Computed values

The (100) facet of HfGe (space group Cmcm, No. 63) (9.3 Å slab) was studied in r²SCAN (remark: doubtful), where its DOS within ~0.2 eV of EF equals 0.588 states/eV per atom.

The (001) facet of MoTi₂ (space group I4/mmm, No. 139) (4.7 Å slab) was studied in TM, where its WF equals 3.58 eV.

Within GGA-PBEsol, C on the B site in Rb₂B₂Se₇ (space group P-1, No. 2) (1 of 8 replaced) (remark: doubtful: the moment doesn't fit the electron count, so bands are partly filled on this k-mesh) is found to have a M_tot per cell of 0.678 Bohr magnetons and a max. atomic spin moment ms of 0.130 Bohr magnetons.

Pt₄W₃Mo (space group Fmm2, No. 42) was studied in BLYP (remark: doubtful: it includes the strain energy of another functional's geometry), where its E_f equals -0.19 eV atom⁻¹.

Mn₄Cr₃ (space group I4/mmm, No. 139) was studied in r²SCAN, where its lattice constant a equals 2.786 Å, its c-axis lattice parameter equals 19.60 Å, its mass per unit volume equals 8.201 g cm⁻³, its mean NN distance equals 2.375 Å and its shortest nearest-neighbor distance equals 2.370 Å.

Within PET-OMat-S+D3(BJ) (machine-learned potential), GaIn₄PSb₄ (space group Cm, No. 8) is found to have a Debye temperature derived from elastic moduli of 209.5 K.

Within r²SCAN, the (001) facet of AgCsS₃ (space group C2/c, No. 15) (10.3 Å slab) is found to have a conduction band minimum below the vacuum level of 2.91 eV.

The (010) facet of NiPd₅GeSi₂ (space group Amm2, No. 38) (5.6 Å slab) was studied in r2SCAN+rVV10, where its DOS within ~0.2 eV of EF equals 0.317 states/eV per atom.

A neutral Ir vacancy in Ir₂TaMg (space group P4/mmm, No. 123) (periodic cell with 32 atoms) was studied in r²SCAN, where its average outward relaxation of the first-neighbor shell around the defect equals -0.032 Å and its largest displacement of a host atom equals 0.115 Å.

Within HSE, a neutral Zn vacancy (site 1 of 3) in Zn₃Ba₄Ge (space group Pmm2, No. 25) (relative to the pure elements, supercell of 32 atoms) (remark: doubtful: it includes the strain energy of another functional's geometry) is found to have a defect formation enthalpy ΔHf of 0.65 eV.

Within GGA-PBEsol, As on the Se site (next to 3 Cr and 1 Mn) in MnCr₄AgSe₈ (space group I-4m2, No. 119) (1 of 16 replaced) is found to have a DOS within ~0.4 eV of EF of 0.280 states/eV per atom, a spin polarization near EF of 86.02 %, a M_tot per cell of 31 Bohr magnetons and a max. atomic spin moment ms of 3.983 Bohr magnetons.

Zn₂CaRb₂Se₂S₂ (space group Cm, No. 8) was studied in r²SCAN, where its Debye temperature derived from elastic moduli equals 237.8 K.

Within HSE03, the (100) facet of PbRb₂O₃ (space group Pnma, No. 62) (9.1 Å slab) is found to have a conduction band minimum below the vacuum level of 3.30 eV.

Within HSE, CuAg₅ (space group Amm2, No. 38) is found to have a calculated energy gap of 0.00 eV.

Zn₃MgSeTe₃ (space group Cm, No. 8) was studied in GGA-PBEsol, where its average electron effective mass equals 0.12 m_0.

The (110) surface of YCrO4 (space group I41/amd) (7.5 Å film) was studied in GGA-PBEsol, where its net spin moment equals 0.17 μ_B/atom.

The (010) surface of K3F2Br (space group Immm) (13.1 Å film) was studied in HSE, where its valence band maximum below the vacuum level equals 5.80 eV.

The (110) facet of stannous sulfide (space group P4/nmm, No. 129) (8.8 Å slab) was studied in LDA (remark: doubtful: it includes the strain energy of another functional's geometry), where its surface formation energy equals 0.35 J/m².

Zn₂Cd₂MgS₅ (space group Cm, No. 8) was studied in PET-MAD-S 1.6 (machine-learned potential), where its lowest zone-center optical phonon frequency (negative if imaginary) equals 49.96 1/cm.

Within AM05, the (10-10) surface of Zr2NiZn3 (space group P63/mmc) (13.2 Å film) is found to have a WF of 2.98 eV.

The (010) facet of Cd₂BeSeTe₂ (space group Imm2, No. 44) (6.4 Å slab) was studied in HSEsol, where its valence band maximum below the vacuum level equals 5.44 eV.

Within PBEsol+DMFT, As on the Ge site in Rh₂BaGe₂ (space group I4/mmm, No. 139) (25% As-doped) is found to have a long-time d-shell moment in the paramagnet (maximum over sites) of 0.014 Bohr magnetons and a maximum instantaneous local moment of a d shell of 1.179 Bohr magnetons.

Within HSE, MgB (space group R-3m, No. 166) is found to have a DOS within ~0.4 eV of EF of 0.167 states/eV per atom.

Pt₂Ta₂SiGe (space group Pmn2₁, No. 31) was studied in LAK, where its DOS within ~0.4 eV of EF equals 0.480 states/eV per atom.

Within HSE12, the (0001) surface of VRh3 (space group P63/mmc) (12.8 Å film) is found to have a calculated energy gap of 0.00 eV.

Within r²SCAN, the (110) facet of Cu₃SrGe₂ (space group C2/m, No. 12) (11.6 Å slab) is found to have a calculated energy gap of 0.00 eV.

Mg6Pd2AlGa (space group Pmm2) was studied in BEEF-vdW (remark: doubtful: it relaxed to a cell whose proportions differ from the given one's by over 8%), where its E_f equals -0.34 eV atom⁻¹.

Within vdW-DF3-opt2, a nanosheet of ReWS₄ (space group Pmmn, No. 59) (3-layer-thick film) is found to have a WF of 4.58 eV.

Within LDA, Br on the Se site (next to 3 Ta) in a sheet of TaVCSe₂ (25% Br-doped) is found to have a DOS within ~0.4 eV of EF of 0.380 states/eV per atom.

The (11-20) facet of Al₄N₂PAs (space group P3m1, No. 156) (3.5 Å slab) was studied in HLE17, where its conduction band minimum below the vacuum level equals 3.67 eV.

Within HSE, a (001)-cut slab of Zn₃Hf₂ (thickness ≈ 8 Å, Hg substituted for the outermost Zn) is found to have a WF of 4.76 eV.

Co₄LaB₄ (space group P4₂/n, No. 86) was studied in r2SCAN+rVV10, where its mean atomic volume equals 10.4 Å^3/atom.